Computed values

orthorhombic NiScSi (Imma); DFT (PBEsol); electronic DOS in a window of about ±0.4 eV centered on the Fermi energy: 0.685 states/eV per atom
cubic Au₂ScMg (Fm3̄m); DFT (PBEsol); E_f: -0.76 eV/atom
monoclinic ThBaP₂O₈ (C2/c); DFT (PBEsol); calculated largest energy gap near the Fermi level: 5.332 eV; calculated HOMO-LUMO gap: 5.332 eV
Rh4Ni5 (I4/mmm), (100) surface, 15.5 Å film; r2SCAN meta-GGA; vacuum work function: 4.30 eV